Computed values

Sb at the Sn position (4-fold site) in Sr2Zn4GaSn3 intermetallic [No. 115] (substituted fraction x = 1/12) was studied in HSE12, where its density of states within about 0.4 eV of the Fermi level equals 0.178 states/eV per atom. Within PET-OMat-S (machine-learned potential), the (10-10) surface of titanium molybdenum carbide (TiMoC2) [No. 166] (4.4 Å thick film) is found to have a surface energy of 3.19 J/m2. orthorhombic BaGeO3 was studied in DFT-PBEsol, where its volume equals 16.7 Å³/atom. Cr at the Rh position in sodium rhodium selenide (NaRhSe2) [No. 166] (substituted fraction x = 1/7) was studied in PET-OMat-S (machine-learned potential), where its substitution energy equals -0.32 eV. Within DFT-PBEsol, the (100) surface of magnesium lanthanum iridium germanide (MgLaIrGe2) [No. 119] (10.4 Å thick film) is found to have a density of states within about 0.2 eV of the Fermi level of 0.580 states/eV per atom. The (10-10) surface of AlSiO3 [No. 162] (8.2 Å thick film) was studied in DFT-HSE06, where its electron affinity equals 1.62 eV. As at the Se position (site 6 of 6) in titanium tin tantalum selenide (TiSnTaSe6) [No. 156] (substituted fraction x = 1/24) was studied in r2SCAN+D3(BJ), where its lattice constant a equals 3.628 Å, its lattice constant c equals 18.44 Å, its mean distance from the doped site to its 3 nearest neighbours equals 2.564 Å and its change in volume per atom equals -0.135 %. The (001) surface of Ag2Te3 [Immm] (9.9 Å film) was studied in DFT-r2SCAN, where its surface energy equals 0.16 J/m2. Within DFT-r2SCAN, the (110) surface of lanthanum titanium oxide (La2Ti2O7) [No. 12] (5.8 Å thick film) is found to have an electron affinity of 2.12 eV. Within r2SCAN+D3(BJ), a neutral Mg monovacancy (site 2 of 2) in magnesium cadmium tin oxide (Mg2CdSn3O6) [No. 8] (48 atoms/cell) is found to have a mean outward shift of the defect site's first shell of neighbours of 0.122 Å and a largest shift of a host atom of 0.164 Å. Within HSE06+D3(BJ), Al at the Sn position in TaSn2S4Se2 [No. 164] (substituted fraction x = 1/8) (remark: doubtful: it includes the strain energy of another functional's geometry) is found to have a substitution energy of -1.01 eV. The (11-20) surface of UPt2Sn intermetallic [No. 194] (6.2 Å thick film) was studied in DFT-r2SCAN (remark: doubtful: it includes the strain energy of another functional's geometry), where its surface energy equals 1.11 J/m2. The (100) surface of ytterbium silver silicide (YbAg2Si2) [No. 139] (4.1 Å thick film) was studied in HISS (remark: doubtful), where its density of states within about 0.2 eV of the Fermi level equals 0.540 states/eV per atom. Cd8TeSe4S3 [P3m1] was studied in PET-OMAD-S+D3(BJ) (machine-learned potential), where its elastic constant C44 equals 12.25 GPa, its highest zone-centre vibration of the computed cell equals 288.6 cm⁻¹, its energy of mixing from Cd2SeS and Cd2TeSe in the P3m1 structure equals 0.981 meV/atom, its Poisson's ratio (Hill average) equals 0.388, its longitudinal speed of sound in a polycrystal equals 3.673 km/s and its transverse speed of sound in a polycrystal equals 1.574 km/s. Within TASK, the (100) surface of cesium lead bromide (Cs2PbBr4) [No. 12] (6.2 Å thick film) is found to have an ionization potential of 5.34 eV. A neutral O monovacancy in SrB2MnO6 [No. 148] (40 atoms/cell) was studied in PBEsol+DMFT, where its largest lasting moment of a d shell in the paramagnet equals 3.905 μB and its largest instantaneous moment of a d shell equals 3.989 μB.